Compound, Case, Method, Remark, net Ru deposition per ALD cycle at 100 °C [atoms/nm²], net Ru deposition per ALD cycle at 200 °C [atoms/nm²], net Ru deposition per ALD cycle at 300 °C [atoms/nm²], net Ru deposition per ALD cycle at 400 °C [atoms/nm²]
Ru(Me-amd)2(CO)₂/CH₃OH thermal ALD process for Ru on Ru(0001), "doses: 10 Pa for 2 s then 100 Pa for 10 s, with 5 s purges, Me-amd: N,N'-dimethylacetamidinate", a mean-field microkinetic model on rev-vdW-DF2 (worse than guessing on published processes), "this model missed its lab check; the model has no sink for the precursor's carbon, so any that stays limits growth; no growth of Ru, with solid C favoured; that may be false, as this functional puts deposition too far uphill", 0.00, 0.00, 0.00, 0.00